Compound & System & Functional & Remark & ¹¹⁵In nuclear quadrupole coupling constant (C_Q) [MHz] & EFG asymmetry parameter η \\
\hline
a-InGaZnO4 (cooling rate 3 K/ps) & In atom (bonded to 5 O at 1.98 to 2.32 Å), quenched structure 3, no defects & r2SCAN & such values missed their lab check, which had only other elements; a learned potential made the glass & -270 & 0.86 \\